Calculated properties

With r2SCAN+rVV10, we obtain for the reaction Si-O + CH3OH → Si-OCH3 + H-O of one molecule with one Si-O bond in Si$_{2}$N$_{2}$O in non-crystalline form (at one 1.63 Å bond picked for a low transition state and for a low product, with the attacked Si bonded to 3 O and 1 N, and the leaving O to 2 Si at an angle of 120° to the bond, in the product) (remark: a learned potential made the glass; the attacked bond doesn't fully break) a distance of the departing oxygen atom from the attacked silicon atom of 1.92 angstrom, a d(Si–O) between the attacked atom and the O from the molecule of 1.64 angstrom, a distance between the attacking molecule's oxygen and the transferring hydrogen of 2.53 angstrom and a leaving O–transferred H separation of 0.99 angstrom.
With r2SCAN+rVV10, we obtain for the reaction Si-O + HBr → Si-Br + H-O of one molecule with one Si-O bond in fluorosilicate glass (SiOF) with 7% F (modelled as Si36F8O68) (at one 1.62 Å bond picked as typical, with the attacked Si bonded to 4 O, and the leaving O to 2 Si at an angle of 142° to the bond, in the product) (remark: the glass is a bond-switching model) a distance of the departing oxygen atom from the attacked silicon atom of 3.24 angstrom, a d(Si–Br) between the attacked atom and the Br from the molecule of 2.19 angstrom, a distance between the attacking molecule's bromine and the transferring hydrogen of 2.67 angstrom and a leaving O–transferred H separation of 0.96 angstrom.
With r2SCAN+rVV10, we obtain for the reaction Si-O + HBr → Si-Br + H-O of one molecule with one Si-O bond in organosilica glass (SiCOH) with Si:CH3 = 3:1 (model composition Si$_{30}$C$_{10}$O$_{55}$H$_{30}$) (TS for attack on Si with 4 O ligands, at one bond of length 1.62 Å selected for a low transition state, leaving O attached to 2 Si at 122° relative to the bond) (remark: the glass is a bond-switching model; the attacked bond doesn't fully break) a distance of the departing oxygen atom from the attacked silicon atom of 1.79 angstrom, a d(Si–Br) between the attacked atom and the Br from the molecule of 2.84 angstrom, a distance between the attacking molecule's bromine and the transferring hydrogen of 1.88 angstrom and a leaving O–transferred H separation of 1.06 angstrom.
Calculations on the reaction Si-O + HCl → Si-Cl + H-O of one molecule with one Si-O bond in standard-density a-SiO$_{2}$ network prepared by the bond-switch technique (TS structure for a 1.62 Å scissile bond chosen as representative, where the attacked silicon has 4 O ligands and the leaving oxygen binds 2 Si at 127° to the bond) with r2SCAN+rVV10 (remark: the glass is a bond-switching model; the highest of 2 saddles) yield a distance of the departing oxygen atom from the attacked silicon atom of 1.99 angstrom, a d(Si–Cl) between the attacked atom and the Cl from the molecule of 2.22 angstrom, a distance between the attacking molecule's chlorine and the transferring hydrogen of 2.32 angstrom and a leaving O–transferred H separation of 0.98 angstrom.
With r2SCAN+rVV10, we obtain for the reaction Si-O + CH3OH → Si-OCH3 + H-O of one molecule with one Si-O bond in amorphous Si-O-C network in which 9% of the atoms are C and none are H (model stoichiometry Si$_{42}$C$_{10}$O$_{64}$) (product, one typical site with d(Si–O) = 1.66 Å and ∠Si–O–Si = 129° before reaction, attacked Si bound to 3 O + 1 C, leaving O to 2 Si) (remark: the glass is a bond-switching model) a distance of the departing oxygen atom from the attacked silicon atom of 2.77 angstrom, a d(Si–O) between the attacked atom and the O from the molecule of 1.60 angstrom, a distance between the attacking molecule's oxygen and the transferring hydrogen of 3.27 angstrom and a leaving O–transferred H separation of 0.97 angstrom.
With r2SCAN+rVV10, we obtain for the reaction Si-O + HBr → Si-Br + H-O of one molecule with one Si-O bond in amorphous MgSiO3 (at one 1.62 Å bond picked as typical, with the attacked Si bonded to 4 O, and the leaving O to 1 Si and 2 Mg at angles of 100° and 141° to the bond, in the product) (remark: a learned potential made the glass; other bonds change too; the molecule falls apart with no barrier; the attacked bond doesn't fully break) a distance of the departing oxygen atom from the attacked silicon atom of 1.73 angstrom, a d(Si–Br) between the attacked atom and the Br from the molecule of 2.88 angstrom, a distance between the attacking molecule's bromine and the transferring hydrogen of 2.57 angstrom and a leaving O–transferred H separation of 0.97 angstrom.
Calculations on the reaction Si-O + H2 → Si-H + H-O of one molecule with one Si-O bond in amorphous Zn2SiO4 (at one 1.62 Å bond picked for a low transition state, with the attacked Si bonded to 4 O, and the leaving O to 1 Si and 2 Zn at angles of 120° and 141° to the bond, at the transition state) with r2SCAN+rVV10 (remark: a learned potential made the glass; other bonds change too; reducing the cations instead may be far more favourable; the attacked bond doesn't fully break) yield a distance of the departing oxygen atom from the attacked silicon atom of 1.69 angstrom, a r(Si_attacked–H_mol) for the molecule's attacking atom of 2.36 angstrom, a H(attacking)–H(transferred) distance of 1.84 angstrom and a leaving O–transferred H separation of 0.99 angstrom.
With r2SCAN+rVV10, we obtain for the reaction Si-O + CH3OH → Si-OCH3 + H-O of one molecule with one Si-O bond in organosilicate glass (SiCOH) with 25% of its bridges as Si-CH$_{2}$-Si (Si$_{32}$C$_{16}$O$_{48}$H$_{32}$ model) (transition state for one representative 1.62 Å bond, attacked Si coordinated to 3 O and 1 C, leaving O coordinated to 2 Si at 143° to that bond) (remark: the glass is a bond-switching model; a higher saddle may lie on the way) a distance of the departing oxygen atom from the attacked silicon atom of 2.03 angstrom, a d(Si–O) between the attacked atom and the O from the molecule of 1.74 angstrom, a distance between the attacking molecule's oxygen and the transferring hydrogen of 1.69 angstrom and a leaving O–transferred H separation of 0.99 angstrom.